DFT results

When TbAgTe2 (terbium silver telluride) [P-421m] is calculated with r2SCAN and r2SCAN+rVV10 (remark: signs depend on the cell's orientation), the Pockels coefficient (r41) is 1.15 pm/V and the Pockels coefficient (r63) is 0.33 pm/V.
We ran r2SCAN on calcium carbonate (CaCO3) [P321] (remark: signs depend on the cell's orientation) and found that its Pockels coefficient (r11) is -1.00 pm/V and its Pockels coefficient (r41) is 0.83 pm/V.
We ran r2SCAN and r2SCAN+rVV10 on ordered Mg0.5Cd0.5Te [Pm] (remark: signs depend on the cell's orientation) and found that its Pockels coefficient (r33) is -4.12 pm/V, its Pockels coefficient (r62) is -2.41 pm/V, its Pockels coefficient (r21) is -2.22 pm/V, its Pockels coefficient (r42) is 2.07 pm/V, its Pockels coefficient (r23) is 1.95 pm/V and its Pockels coefficient (r11) is 1.03 pm/V.
We ran r2SCAN on Zr7O11N2 [P1] (remark: signs depend on the cell's orientation) and found that its Pockels coefficient (r33) is -1.90 pm/V, its Pockels coefficient (r23) is 1.66 pm/V, its Pockels coefficient (r13) is 1.66 pm/V, its Pockels coefficient (r51) is 1.24 pm/V, its Pockels coefficient (r11) is -0.94 pm/V and its Pockels coefficient (r42) is 0.66 pm/V.
When LaPdSbO6 [P312] is calculated with r2SCAN (remark: signs depend on the cell's orientation), the Pockels coefficient (r22) is -1.65 pm/V and the Pockels coefficient (r41) is -0.63 pm/V.
When LaY3O6 [C2] is calculated with r2SCAN (remark: signs depend on the cell's orientation), the Pockels coefficient (r12) is 0.03 pm/V and the Pockels coefficient (r63) is 0.02 pm/V.
When MgZn2Te3 (magnesium zinc telluride) [Cc] is calculated with r2SCAN and r2SCAN+rVV10 (remark: signs depend on the cell's orientation), the Pockels coefficient (r51) is -1.72 pm/V, the Pockels coefficient (r13) is -1.66 pm/V, the Pockels coefficient (r53) is 0.01 pm/V and the Pockels coefficient (r31) is -0.01 pm/V.
We ran r2SCAN on La3AgGeS7 [P63] (remark: signs depend on the cell's orientation) and found that its Pockels coefficient (r51) is -0.51 pm/V, its Pockels coefficient (r33) is -0.36 pm/V, its Pockels coefficient (r13) is -0.19 pm/V and its Pockels coefficient (r41) is 0.13 pm/V.
When TeSe2 [C2] is calculated with r2SCAN and r2SCAN+rVV10 (remark: signs depend on the cell's orientation), the Pockels coefficient (r22) is -19.7 pm/V, the Pockels coefficient (r61) is 8.15 pm/V, the Pockels coefficient (r12) is 5.71 pm/V, the Pockels coefficient (r63) is 4.56 pm/V, the Pockels coefficient (r32) is -2.48 pm/V and the Pockels coefficient (r43) is -2.37 pm/V.
When zinc nitride fluoride (Zn2NF) [I-42d] is calculated with r2SCAN (remark: signs depend on the cell's orientation), the Pockels coefficient (r41) is 4.34 pm/V and the Pockels coefficient (r63) is 4.20 pm/V.
When bismuth vanadate (BiVO4) [C2] is calculated with r2SCAN (remark: signs depend on the cell's orientation), the Pockels coefficient (r43) is 10.1 pm/V, the Pockels coefficient (r41) is 6.55 pm/V, the Pockels coefficient (r22) is 4.24 pm/V, the Pockels coefficient (r32) is 3.84 pm/V, the Pockels coefficient (r52) is 1.05 pm/V and the Pockels coefficient (r12) is 0.83 pm/V.
When gamma-Hf(H2PO4)(PO4)·2H2O is calculated with r2SCAN and r2SCAN+rVV10 (remark: signs depend on the cell's orientation), the Pockels coefficient (r43) is -0.73 pm/V, the Pockels coefficient (r22) is 0.69 pm/V, the Pockels coefficient (r52) is 0.47 pm/V, the Pockels coefficient (r12) is -0.41 pm/V, the Pockels coefficient (r32) is -0.24 pm/V and the Pockels coefficient (r61) is -0.24 pm/V.